When outward diffusion of P at the Si/Ti-terminated Ti5Si3(0001) surface (2.1 P atoms/nm², from its most stable site 2.15 to 4.3 Å deep to that up to 2.15 Å deep) is calculated with RPBE + harmonic transition-state theory on rescaled rev-vdW-DF2 geometries and vibrations (remark: not checked against measurements), the log10 of the rate constant in s⁻¹ (200 °C) is -22.8, the log10 of the rate constant in s⁻¹ (300 °C) is -16.5 and the log10 of the rate constant in s⁻¹ (400 °C) is -12.1.